When the reaction O-H* + Hf(NMe2)4 → O-Hf(NMe2)3* + HNMe2 (Hf(NMe2)4 = tetrakis(dimethylamido)hafnium) at a full inhibitor layer of acetic acid (bound by AcOH + OH* → C2H3O2* + H2O; 3.4 per nm²) on amorphous SiO2 with 4.1 OH per nm² (1.45 nm² cell, gas at 10 Pa) is calculated with transition-state theory on HSE06-D3(BJ)//r²SCAN+rVV10 (remark: not checked against measurements; from a constrained structure, not a true saddle; one patch of a glass that a learned potential made; the slab has a lower form; with estimated vibrations), the log10(net TOF / s⁻¹) at 150 °C, without competing reactions is -9.8, the log10(net TOF / s⁻¹) at 250 °C, without competing reactions is -9.0 and the log10(net TOF / s⁻¹) at 350 °C, without competing reactions is -8.4.
We ran HSE06 on the point defect Pd_i in c-Si (in its lowest form at each charge) and found that its isotropic elastic dipole in charge state 0 (positive for lattice expansion) is 4.9 eV.
When the reactant complex of the gas-phase abstraction Ru(C2H5)Cp(CO)2 + OH → Ru(C2H4)Cp(CO)2 + H2O (doublet) is calculated with PBE0-D3(BJ)//ωB97X-D3(BJ) (remark: not checked against measurements), the H_rel (298 K, separated reactants as zero) is -12.1 kJ mol⁻¹.
When (diethylamino)trimethylsilane adsorbed on bare W(110) (1.13 nm² cell, gas at 10 Pa) is calculated with transition-state theory on rev-vdW-DF2//r²SCAN+rVV10 (remark: this method missed its lab check on desorption), the base-10 logarithm of the equilibrium fractional coverage of the intact adsorbate at 250 °C, without reactions is -6.2.